DFT results

Calculations on the (100) face of niobium titanium vanadium oxide Nb2TiVO8 (#65) (film thickness 9.9 Å) with DFT-PBEsol (remark: doubtful: the cell isn't fully relaxed) yield a magnetic moment of 0.15 μB/atom.
Calculations on the (11-20) face of Ir2CoZn intermetallic (#160) (film thickness 6.7 Å) with DFT-r2SCAN yield a magnetic moment of 0.77 μB/atom.